Calculations on NaAsF6 (Fm-3m) with rev-vdW-DF2 (remark: doubtful) yield a harmonic average of the effective mass of holes over crystal directions of 5.369 m_0.